DFT results

* VNbHf2N4 (No. 8): MACE-MPA-0 (machine-learned potential) cell volume per atom 11.0 Å^3/atom
* In3Ir (No. 63): GGA-PBEsol electronic DOS in a window of about ±0.4 eV centered on the Fermi energy 0.390 states/eV per atom